First-principles data

Task: estimate the GW (G0W0@PBE) result for Ti2SiGeO8 in Imm2 (-3% biaxial strain in the (001) plane).
Answer: calculated E$_{gap}$ 3.2 eV

Q: What does SevenNet-l3i5+D3(BJ) (machine-learned potential) give for SbSc$_3$O$_6$ in R3 (remark: without LO-TO splitting)?
A: The highest optical phonon frequency at Γ is 606 1/cm.

Task: estimate the mBJ result for ScYAl2N4 in P2/m (on the lattice of ScInAl2N4).
Answer: calculated E$_{gap}$ 1.5 eV

Q: What does GGA-PBEsol give for WTiSi$_4$ in Amm2 (+2% uniaxial deformation along [100], cell otherwise fixed)?
A: The electronic density of states near the Fermi level (within about 0.2 eV) is 0.525 states/eV per atom, the ΔE vs. the undeformed cell is 4.052 meV atom⁻¹ and the σ (uniaxial, tension positive) is 4.726 GPa.

Q: What does MACE-MPA-0 (machine-learned potential) give for ordered Hg$_{0.5}$Zn$_{0.5}$Se$_{0.5}$Te$_{0.5}$ in R3m (uniaxially strained by -1% along [0001])?
A: The ΔE vs. the undeformed cell is 0.567 meV atom⁻¹ and the σ (uniaxial, tension positive) is -0.595 GPa.

Task: estimate the MACE-MPA-0 (machine-learned potential) result for Zr$_2$CSi in Pmmn.
Answer: volume 16 Å³ per atom

Q: What does rev-vdW-DF2 give for ordered Sn$_{0.25}$Ge$_{0.75}$S$_{0.5}$Se$_{0.5}$ in Pm (uniaxially strained by -1.2% along [010])?
A: The longest center-to-vertex distance in the Ge coordination polyhedron is 2.655 angstrom and the average Poisson strain is 0.536 %.

Task: estimate the rev-vdW-DF2 result for CuNi3O4 in Fmmm.
Answer: volume 9 Å³ per atom